{"compound": "amorphous SiO2 surface with a Si-CH3 density of 4.1 nm⁻²", "system": "reaction MoCl5 → MoCl4(CH3)* + Cl* (in which the surface's Si-C bond parts, with what it took from the surface in brackets), 1.45 nm² periodic slab model", "method": "HSE06-D3(BJ)//r2SCAN+rVV10 with a ωB97M-V cluster correction", "remark": "r2SCAN+rVV10 missed its lab check on barriers; may include the release of crowding strain; one patch of a glass that a learned potential made; the slab may have a lower form", "apparent barrier (transition state vs. separated reactants) [eV]": 1.37}
{"compound": "clean (0001) facet of Ru", "system": "reaction [C4H7O2]* + Ru(EtCp)2 → EtCp* + [C4H7O2]Ru(EtCp)* (Ru(EtCp)2 = bis(ethylcyclopentadienyl)ruthenium) at a full inhibitor layer of butanoic acid (bound by nPrCOOH → C4H7O2* + ½ H2; 6.3 per nm²), 1.57 nm² periodic slab model", "method": "r2SCAN+rVV10", "remark": "not checked against measurements; a structure isn't fully relaxed; a surface atom is drawn up, over an unknown barrier; from a constrained structure, not a true saddle", "apparent barrier (transition state vs. separated reactants) [eV]": 10.94, "surface reaction barrier starting from the adsorbed state [eV]": 11.48}
{"compound": "amorphous Si3N4 with surface densities of 4.3 NH2 and 4.3 NH per nm²", "system": "reaction N-H* + Hf(NMe2)4 → N-Hf(NMe2)3* + HNMe2 (Hf(NMe2)4 = tetrakis(dimethylamido)hafnium) at a full inhibitor layer of hexafluoroacetylacetone (enol) (bound by Hhfac + NH2* → C5HO2F6* + NH3; 1.7 per nm²), less one molecule per cell,, 1.16 nm² periodic slab model", "method": "r2SCAN+rVV10", "remark": "not checked against measurements; its edge-sharing tetrahedra may be unusually reactive; one patch of a glass that a learned potential made; the slab has a lower form", "apparent barrier (transition state vs. separated reactants) [eV]": -0.51, "surface reaction barrier starting from the adsorbed state [eV]": 0.53, "shift of the transition-state energy by the inhibitor, inhibited less uninhibited surface, each at its best site [eV]": 0.40, "reaction energy to the adsorbed products, relative to the separated reactants [eV]": -1.36, "overall reaction energy, separated reactants to separated products [eV]": -0.69}